## HfO2 [Pca21], N on O's site, on the 4a site with 3 Hf + 1 O neighbours at a mean 2.21 Å, with the pure elements as reservoirs
r2SCAN with HSE06 band edges results
remark: not checked against measurements
formation energy for E<sub>F</sub> in the middle of the band gap: 4.57 eV
favored charge state for the Fermi level at the gap center: -1 e

## fluorinated β-Ga<sub>2</sub>O<sub>3</sub>(010), θ(F) = 11.6 nm⁻², reaction Ga* + F* + Hacac(g) → Ga(acac)* + HF(g) at a top Ga atom (originally bonded to 3 F and 2 O), 1.37 nm² cell
ωB97M-V//r2SCAN+rVV10 results
remark: not checked against measurements; the surface is metastable, as it has a lower form
reaction energy of the ligand's uptake: -1.12 eV

## cubic CoAl [Pm-3m, no. 221], free-standing (110) slab, 4.99 nm thick,, 25 atomic layers, 300 K, current along [001], by projection on atomic spheres
PBEsol results
layer-resolved ballistic conductance fraction (layer 7 from the top, mixed Al–Co plane): 3.6 %
layer-resolved ballistic conductance fraction (layer 8 from the top, mixed Al–Co plane): 3.6 %
layer-resolved ballistic conductance fraction (layer 9 from the top, mixed Al–Co plane): 3.6 %
layer-resolved ballistic conductance fraction (layer 10 from the top, mixed Al–Co plane): 3.6 %
layer-resolved ballistic conductance fraction (layer 11 from the top, mixed Al–Co plane): 3.6 %
layer-resolved ballistic conductance fraction (layer 12 from the top, mixed Al–Co plane): 3.7 %

## rutile GeO<sub>2</sub>, migration of the Cl interstitial, path: the lowest for long-range travel along one line, charge +1
r2SCAN results
remark: a rival form or path lies close; not checked against measurements
lowest eigenvalue of the saddle-point elastic dipole tensor relative to the orientation-averaged ground state (positive for lattice expansion): -19.0 eV
ΔP<sub>2</sub> (ΔP<sub>1</sub> ≤ ΔP<sub>2</sub> ≤ ΔP<sub>3</sub>), principal values of the saddle-point elastic dipole minus the orientation-averaged ground-state dipole, positive = expansive: 5.0 eV
max. principal value of the migration dipole tensor, transition state minus orientational average of the ground state (> 0 for expansion): 6.9 eV

## LiBi [P4/mmm], r2SCAN structure
LAK results
v<sub>F</sub> (Fermi-surface average): 15.9 ×10⁵ m/s

## C<sub>6</sub>H<sub>6</sub> on W(110), 1.78 nm² cell
rev-vdW-DF2 results
remark: not checked against measurements; at best metastable in rev-vdW-DF2; a forced packing, past saturation
mean adsorption energy per adsorbate at 3.4 per nm² (negative values mean binding): -1.53 eV

## pre-reaction complex of the gas-phase protolysis AlF<sub>3</sub> + H<sub>2</sub>O<sub>2</sub> → Al(OOH)F<sub>2</sub> + HF, singlet
ωB97X-D3(BJ) results
r(Al–F) of the scissile bond: 1.68 Å
Mayer bond index of the Al-F bond that the reaction cleaves: 0.98
r(H–O) of the scissile bond: 0.99 Å
Mayer bond index of the H-O bond that the reaction cleaves: 0.92
d(Al–O) for the bond formed by the reaction: 1.96 Å
MBO(Al–O) for the bond formed during the reaction: 0.57

## reaction IrCp(CO)2* → IrCp(CO)* + CO* on Al/Ir-terminated IrAl(110)
rev-vdW-DF2 results
remark: this method missed its lab check
E<sub>TS</sub> − E<sub>IS</sub>, with the adsorbed reactant as initial state: 0.27 eV
apparent activation energy relative to the gas-phase reactant: -2.60 eV

## amorphous In-Ga-Zn oxide (In:Ga:Zn = 1:3:2), O atom (bonded to 1 In, 1 Ga and 1 Zn; 3.56 Å from the defect) at interstitial H (charge +1; as a hydroxyl; nearest metals Zn at 2.5 Å, In at 2.7 Å, Zn at 2.8 Å, Ga at 3.0 Å and Zn at 3.0 Å)
LAK on r2SCAN geometries results
remark: such values missed their lab check; a learned potential made the glass
¹⁷O C_Q: 3.18 MHz

## O-terminated TiN(111) (1 ML of O on the sites of the next N layer, with H on one third of the O atoms), C atom (bonded to 3 H and Al; one of 3 alike) of intact adsorbed AlMe3, coverage 1.08 per nm²
r2SCAN on r2SCAN+rVV10 geometries results
remark: an idealized termination
initial-state Bader charge of C (no core hole): -0.71 e

## cubic In<sub>3</sub>AlAs<sub>4</sub> [P-43m, no. 215], Sn incorporated on the In sublattice, an ordered alloy, in the growth that favours it most, with chemical potentials relative to the elements of -0.18 eV for Sn and -0.72 eV for In
r2SCAN+rVV10 with HSE06 band edges results
remark: not checked against measurements
defect formation energy ΔH<sub>D</sub>,q (q = +1, E<sub>F</sub> = E<sub>V</sub>): -0.65 eV
formation energy for E<sub>F</sub> in the middle of the band gap: -0.13 eV

## amorphous indium gallium zinc oxide with an atomic ratio of In:Ga:Zn = 4:1:1, O atom (bonded to 2 In and 1 Ga; to 2 In, 1 Ga and 1 Zn without the defect; 2.45 Å from the defect) at an O vacancy (charge +2; the missing O was bonded to 3 In and 1 Ga; nearest metals In at 2.2 Å, In at 2.3 Å, In at 2.4 Å, Ga at 2.4 Å and In at 3.1 Å)
LAK on r2SCAN geometries results
remark: such values missed their lab check; a learned potential made the glass
¹⁷O C_Q: 4.52 MHz